DFT results

crystal & symmetry & theory & site magnetic moment (max.) [μB] & μ_0M [T] & magnitude of the spin polarization at the Fermi level [%] & energy advantage of parallel spin alignment over the best alternative arrangement [meV per magnetic atom] \\
\hline
hexagonal VGe2 & P6_222 & DFT (r2SCAN) & 0.43 & 0.11 & 34 & 7 \\